HSEsol run on CoSiTi [P6̄2m] finished: density of states within about 0.4 eV of the Fermi energy = 0.327 states/eV per atom